[HSE] BaCa₂LaNi (P4/mmm, tetragonal), neutral point defect V(Ni), 30-atom host supercell, chemical potentials taken from the elemental phases (remark: doubtful: it includes the strain energy of another functional's geometry): formation energy = 0.50 eV
[r²SCAN] Zn₃In₂Ge₃N₈ (Cmm2, orthorhombic), neutral point defect V(In) (site 2 of 2), 32-atom host supercell, chemical potentials taken from the elemental phases: formation energy = 4.10 eV